crystal; symmetry; theory; remark; mean electron effective mass [m_e]
At3BrHf4N4; #42; rVV10; -; 0.43
CdIn2SiP4; I-42m; PBEsol; -; 0.11
C2SiTi; #115; mBJ; -; 0.56
Hg3MgSe4Te2Zn2; #8; AM05; -; 0.06
AuF4Rh; #65; r2SCAN+D3(BJ); -; 0.72
AgRbS4Y2; #187; BEEF-vdW; -; 0.77
ordered GaTe0.125Se0.875; #156; PBEsol+D3; -; 0.11
AsGa2InP2; #119; PBEsol; -; 0.06
RbMg4As3; P4/mmm; HSE06; -; 0.36
BeMgP4SiSn; #82; MGGAC; -; 0.34
cesium cyanide; #59; TM; -; 0.91
Pb5S2Te3; C2/m; PBEsol; doubtful: it relaxed to a cell whose proportions differ from the given one's by over 8%; 0.12
CaZn2TeO6; R3; r2SCAN+D3(BJ); -; 0.34
Ga2MgSe2Te2; #5; vdW-DF-cx; -; 0.17
AlGaP3Tl; #156; PBEsol; -; 0.07
Ag3AuTe2; #155; HLE16; -; 0.33